Computed values

With r2SCAN on HSE06 geometries, we obtain for the P_N–Fᵢ complex in wurtzite GaN (charge 0, spin 1/2, about Cs symmetry, nucleus: Ga with 4 N at 1.96 to 1.98 Å, 3.18 Å from the atom with the most spin) (remark: this charge is never the stable one) a ⁶⁹Ga quadrupole coupling constant of -5.87 MHz and a net spin within the atom's Voronoi cell of -0.001 electrons.
With r2SCAN on HSE06 geometries, we obtain for the C_O–N_O complex in β-Ga₂O₃ (space group C2/m) (charge 0, spin 1/2, on the O site with 3 Ga at a mean 1.87 Å and the O site with 3 Ga at a mean 1.87 Å, about Cs symmetry, nucleus: Ga with 3 O at 1.83 to 1.84 Å and 1 N at 1.97 Å, 2.75 Å from the atom with the most spin, mean of 2 alike) (remark: this charge is never the stable one) a ⁶⁹Ga quadrupole coupling constant of -18.2 MHz and a net spin within the atom's Voronoi cell of 0.024 electrons.
Calculations on the F_O–Fᵢ complex in monoclinic InGaZnO₄ (space group P2/m) (Ga and Zn ordered in rows, charge +1, spin 1/2, on the O site with 2 Ga and 2 Zn at a mean 1.99 Å, about C1 symmetry, nucleus: Ga with 5 O at 1.89 to 2.09 Å, 3.5 Å from the atom with the most spin) with HSE06 (remark: the sign means little, as η is near 1) yield a ⁶⁹Ga quadrupole coupling constant of 7.49 MHz and an asymmetry parameter of the electric-field-gradient (EFG) tensor of 0.98.